La2Pd2Cu in Immm by DFT (PBEsol) (remark: without LO-TO splitting) => highest-frequency Γ mode without LO–TO splitting 185 cm-1
Sr2MgPt2Sn3 intermetallic in Cm, monoclinic by DFT (PBEsol) (remark: without LO-TO splitting) => highest-frequency Γ mode without LO–TO splitting 266 cm-1